Within PBE+D3(BJ), InGa3Se3S (No. 156) (+1.5% [0001] uniaxial strain, lateral dimensions fixed) (remark: doubtful) is found to have a mean high-frequency relative permittivity of 7.454.

Within DFT-LDA, 1T-TiSe2 (P-3m1) (+2% biaxial strain in the (0001) plane) (remark: without LO-TO splitting) is found to have an ω_max(Γ) of 292 cm⁻¹.